Simulation summary

At the r2SCAN+rVV10 level, orthorhombic CaBi2O5 (Pbca) shows a highest pure quadrupole resonance frequency of bismuth-209 of 86.6 MHz.